First-principles data

At the DFT (PBEsol) level, LaPtIn3 intermetallic (I4mm, #107) (biaxially strained by -2% in the (001) plane) shows a minimum optical phonon frequency ω_min at the Γ point (imaginary modes negative) of 42.40 cm-1. According to DFT (PBEsol), KGaGeSe3S (P1) has an εs of 9. At the DFT (PBEsol) level, WRu3Al2 intermetallic (P4/mmm, #123) (biaxially strained by -1% in the (100) plane) shows a DOS near EF (about ±0.2 eV) of 0.541 states/eV per atom and an average in-plane stress (tensile positive) of -3.720 GPa. At the DFT-LDA level, TaFePtPd intermetallic (I-4m2, #119) shows a DOS near EF (about ±0.2 eV) of 1.125 states/eV per atom, an average electron speed at the Fermi level of 2.545 10⁵ m/s, a spin polarisation near the Fermi level of -59.70 % and a largest local spin magnetic moment μ_spin of 1.640 μB. At the DFT-LDA level, LaBS3 (C2/m, #12) shows a cell volume per atom of 18 Å3/atom. According to DFT (r2SCAN), ZrPt (Pmma) has a minimum optical phonon frequency ω_min at the Γ point (imaginary modes negative) of 61.80 cm-1. At the DFT (r2SCAN) level, magnesium yttrium fluoride (MgY2F8) (C2/m, #12) (+3% [010] uniaxial strain) shows a minimum optical phonon frequency ω_min at the Γ point (imaginary modes negative) of 115.8 cm-1, a relative permittivity εr (electronic contribution, averaged over directions) of 2.247 and an isotropically averaged refractive index n(λ → ∞) of 1.499. According to DFT (PBEsol), GaAl3BP5 (R3m) (-2% biaxial strain in the (0001) plane) has a cell volume per atom of 18 Å3/atom.